Computed values

Formula  Space group  Case  Method  Remark  E_vac − E_CBM [eV]
Ge2STe  R3m  (11-20) surface, 6.0 Å film  optB86b-vdW  -  4.33
NbMnIrAl intermetallic  F-43m  (110) surface plane, d_slab = 10.7 Å  DFT-HSE06  doubtful  4.55